First-principles data

r²SCAN predicts that Be on Ta's site in amorphous Ta75Si25 (mean over sites) (remark: a learned potential made the glass) has a local moment on the Be atom of 0 μ_B and a d$_{NN}$ of Be of 2.33 Å.